DFT results

At the PBE+D3 level, Ga3In3P4As2 [P3m1, #156] shows a computed occupied-unoccupied gap of 0.017 eV.
At the LDA level, the (010) surface of ZrRuP [Pnma] (7.7 Å film) shows a mean density of states in a window of roughly ±0.2 eV centred on EF of 0.716 states/eV per atom.
According to GGA-PBEsol, the (11-20) surface plane of MgZnO2 (magnesium zinc oxide) [R3m, #160] (6.5 Å film) has an E_vac − E_VBM of 5.58 eV.
At the PBEsol0 level, epsilon-FeSi shows a computed largest gap near EF of 2.201 eV and a computed occupied-unoccupied gap of 2.201 eV. Experimentally, FeSi (P213) has a band gap of 0.06 eV (B20, approximate value).
At the PET-MAD-S 1.6 (machine-learned potential) level, AlIn3Ga4As8 (aluminum indium gallium arsenide) [P3m1, #156] shows a formation enthalpy of -0.41 eV per atom.
At the PBE+D3 level, GeO2 (001) [I4_1/amd, #141] (9.1 Å film) shows a computed Eg of 0.00 eV. Measurements on bulk GeO2 (rutile, P42/mnm) find a band gap of 4.68 eV.
According to GGA-PBEsol, the (10-10) surface plane of MnZnSe2 (manganese zinc selenide) [P-3m1, #164] (6.5 Å film) has a work function of 4.91 eV.
According to MS2, the (111) surface of Ru [Fm-3m] (13.0 Å film) (remark: doubtful: it includes the strain energy of another functional's geometry) has a surface energy σ of 2.77 J m⁻².
According to HSE06@PBE, orthorhombic InAgS2 (100) (10.5 Å film) has an E_vac − E_CBM of 4.63 eV.
According to rVV10, a sheet of ScSbSeTe2 [R3m] (1 layer) has a formation enthalpy of -0.60 eV per atom.
At the HSE level, GaAgSeS [I2_12_12_1, #24] (remark: doubtful: it includes the strain energy of another functional's geometry) shows a mixing energy relative to AgGaS2 and AgGaSe2 in the I-42d structure of 5.766 meV atom⁻¹.
According to PET-OMat-S (machine-learned potential), a neutral missing selenium atom (v(Se)) (site 2 of 4) in a sheet of GeSb2Se4 (28-atom cell, from the pure elements) (remark: doubtful: it includes the strain energy of another functional's geometry) has an energy of formation of 1.44 eV.